Crystal & Symmetry & Case & Functional & Theoretical band gap [eV] \\
\hline
orthorhombic VNiAs & Pnma & +3% strain applied along the [100] axis & MGGAC & 0.00 \\
monoclinic Ag2B2S2TeSe & C2 & - & r²SCAN+SOC & 1.46 \\